Calculated properties

Within optB88-vdW, W3TaS5Se3 (P3m1) (remark: doubtful: it includes the strain energy of another functional's geometry) is found to have an enthalpy of formation of -0.88 eV per atom.

NbWMo2Ge8 (Pmmm) (+2% uniaxial strain along [100]) was studied in MACE-MPA-0 (machine-learned potential), where its energy relative to the unstrained structure equals 4.251 meV/atom and its longitudinal stress in uniaxial tension (+) or compression (−) equals 4.227 GPa.

Within DFT-PBEsol, In3PAs2 (P3m1) (P3m1 order with 33% unlike pairs) is found to have a volume per atom of 27.2 Å3/atom.

TaMoS2Se2 (P3m1) (-2.25% biaxial strain in the (0001) plane) was studied in PBE+D3(BJ), where its volume per atom equals 18.6 Å3/atom.

Within HSE03, LiBiGe2O6 (P4/mmm) is found to have a theoretical band-gap energy of 1.95 eV.

Within DFT-PBEsol, PbCdSSe (R3m) (at 4 GPa) is found to have a hole eff. mass (directional harmonic avg.) of 0.396 m_0.

NaLaZr2O6 (Imm2) (+1% uniaxial strain along [010]) was studied in HSE06@PBE, where its theoretical E_g (direct) equals 5.845 eV.

Within DFT-PBE, ordered In1.5Al0.5O3 (R3) (-0.8% uniaxial strain along [0001]) (remark: doubtful) is found to have a hole eff. mass (directional harmonic avg.) of 2.574 m_0.